At the CCSD(T)//ωB97X-D3(BJ) level, the gas-phase ion-pair formation e⁻ + 4-ClC6H4NH2 → C6H6N⁺ (SMILES Nc1cc[c]cc1) + Cl⁻ + e⁻ (parent molecule: 4-chloroaniline) (remark: not checked against measurements) shows a thermodynamic energy threshold E<sub>thr</sub> at 0 K of 8.33 eV.